Simulation summary

Within HSE06, Cs3TaS4 [I-43m] (on the lattice of Tl3TaS4) is found to have a calculated energy band gap of 3.65 eV.